Q: What does HSE06+rVV10 on r²SCAN+rVV10 geometries give for Na adatom on free-standing 1H-WS₂ monolayer with a WS_3 vacancy cut from the upper face, one W removed with three of its S neighbours (remark: not checked against measurements)?
A: The Ea for penetration of the sheet from above, from the landing site is 1.66 eV and the Eb(bottom→top) through the sheet, referenced to the landing site is 1.66 eV.

Q: What does r²SCAN+rVV10 give for isolated Cu atom on a suspended pristine 1H-MoSe₂ monolayer (remark: not checked against measurements)?
A: The permeation barrier across the sheet, referenced to the landing site is 2.04 eV.

Task: estimate the HSE06+rVV10 on r²SCAN+rVV10 geometries result for one Pt atom on free-standing pristine monolayer 1T-HfS2 (remark: not checked against measurements; may not be converged).
Answer: permeation barrier across the sheet, referenced to the landing site 2.51 eV

Task: estimate the r²SCAN+rVV10 result for one Na atom on free-standing monolayer 1H-MoTe2 with two Te vacancies, one in each face and as close as they can be (remark: not checked against measurements).
Answer: permeation barrier across the sheet, referenced to the landing site 1.73 eV

Q: What does RPBE on r²SCAN+rVV10 geometries give for one Li atom on a substrate-free 1T-TiS₂ single layer with an isolated S vacancy in the upper atomic plane of S (remark: not checked against measurements)?
A: The Ea for penetration of the sheet from above, from the landing site is 2.15 eV and the Eb(bottom→top) through the sheet, referenced to the landing site is 2.11 eV.

Task: estimate the RPBE on r²SCAN+rVV10 geometries result for one Ru atom on free-standing pristine monolayer GaS (remark: not checked against measurements; a trap on the path costs more to leave; the highest hop lies on one face, not in the crossing).
Answer: permeation barrier across the sheet, referenced to the landing site 0.10 eV

Task: estimate the RPBE on r²SCAN+rVV10 geometries result for one Ir atom on free-standing monolayer 1H-WSe2 with two neighbouring empty Se columns (remark: not checked against measurements; the top is a crossing of two electronic states; assumes that the spin changes freely; leaving the opening costs more).
Answer: permeation barrier across the sheet, referenced to the landing site 0.13 eV and out-of-plane migration barrier through the layer, starting at the deepest site 0.36 eV

Task: estimate the HSE06+rVV10 on r²SCAN+rVV10 geometries result for one Fe atom on free-standing monolayer GaSe with one Se vacancy in the upper face (remark: not checked against measurements; a trap on the path costs more to leave; from below, a trap on the path costs more to leave; leaving the opening costs more).
Answer: Ea for penetration of the sheet from above, from the landing site 1.30 eV and Eb(bottom→top) through the sheet, referenced to the landing site 0.00 eV